DFT results

compound, space group, system, method, E_surf [J/m2]
Hf4CuZn3 (110) surface, P4/mmm, d_slab = 9.1 Å, DFT-r2SCAN, 1.92